Simulation summary

RhAsSe3 [C2/m] was studied in rev-vdW-DF2, where its mean distance from Rh to its 6 nearest neighbours equals 2.490 Å. Ba2Sr2IrRhO8 [Amm2] was studied in DFT-PBEsol, where its mean distance from Rh to its 6 nearest neighbours equals 2.005 Å.